Simulation summary

Compound	Symmetry	System	Theory	d(Al–N) of the most stretched bond at tensile strain ε = 12.5% [angstrom]	d(Al–N) of the most stretched bond at tensile strain ε = 15% [angstrom]	d(Al–N) of the most stretched bond at tensile strain ε = 16.2% [angstrom]
AlN	P6₃mc	wurtzite phase, tensile loading in the [21̄1̄0] direction under 4 GPa constant confining pressure, remaining stresses relaxed, stress and strain measured from the hydrostatically compressed state	r²SCAN	1.947	1.956	1.957